According to r2SCAN+rVV10, Ruddlesden–Popper Sr5Ti4O13 doped with 2 Al on the Ti site plus 1 O vacancy, per 2 formula units (most stable of the configurations tested, unstressed, C2 space group) (remark: not checked against measurements) has a maximum O displacement from the ideal position of 0.21 Å.
According to r2SCAN+rVV10, (Gd, Ta) co-doped rutile TiO2 with 1 Gd and 1 Ta on Ti sites in 16 formula units (lowest in energy of the arrangements tried, relaxed to σij = 0, Cm space group) (remark: not checked against measurements; the rutile cell can't hold a distortion that may lower it) has a maximum O displacement from the ideal position of 0.41 Å.
According to r2SCAN+rVV10, perovskite BaTiO3:Cd (1 Cd_Ba per 8 f.u.) (Cm structure under zero stress) (remark: not checked against measurements; functionals give different space groups) has a maximum O displacement from the ideal position of 0.11 Å.
At the r2SCAN+rVV10 level, perovskite SrTiO3:Pb (4 Pb_Sr per 8 f.u.) (one special quasirandom structure, stress-free, space group P42mc) (remark: not checked against measurements) shows a maximum O displacement from the ideal position of 0.09 Å.